According to MACE-MPA-0 (machine-learned potential), the V2Se3 (010) surface in Cm, #8 (10.3 Å thin film) has a surface energy σ of 0.18 J/m2.